{"compound": "InGaZnO4 (amorphous, quench rate = 270 K/ps)", "system": "Ga atom (bonded to 4 O; 3.61 Å from the defect) at an O vacancy holding two H (charge +2; as one H on metal and a hydroxyl; the missing O was bonded to 2 In and 2 Zn; nearest metals Zn at 1.7 Å, Zn at 1.9 Å, In at 2.9 Å, In at 3.4 Å and Ga at 3.5 Å)", "method": "LAK on r2SCAN geometries", "remark": "such values missed their lab check; a learned potential made the glass; includes a lasting rearrangement of the glass", "quadrupole coupling C_Q of ⁷¹Ga [MHz]": -10.9}